Computed values

rev-vdW-DF2 run on reaction TaH(Cp)* → TaH* + (Cp)* on Si-terminated TaSi2(10-12) finished: length of the breaking Ta-C bond in the transition state = 2.71 Å, imaginary frequency of the transition state (magnitude, rigid slab) = 18 cm^-1, net adsorbate charge at the transition state from Bader analysis = -0.07 e, ZPE(TS) − ZPE(reactant state) = -0.12 eV
rev-vdW-DF2 run on the reaction Ta(C2H4)Cl4* → TaCl4* + C2H4* on Al-terminated Al3Ta(110) finished: length of the breaking Ta-C bond in the transition state = 2.54 Å, imaginary frequency of the transition state (magnitude, rigid slab) = 164 cm^-1, net adsorbate charge at the transition state from Bader analysis = -1.70 e, ZPE(TS) − ZPE(reactant state) = 0.01 eV
rev-vdW-DF2 run on reaction TaCp(NH)(CO)2* → TaCp(NH)(CO)* + CO* on N-terminated ε-TaN(10-11) finished: length of the breaking Ta-C bond in the transition state = 2.59 Å, imaginary frequency of the transition state (magnitude, rigid slab) = 35 cm^-1, net adsorbate charge at the transition state from Bader analysis = -2.46 e, ZPE(TS) − ZPE(reactant state) = -0.02 eV